Computed values

Sb3As4P [R3m] by GGA-PBEsol -> energy of mixing from AsP and SbAs in the R3m structure 39.85 meV/atom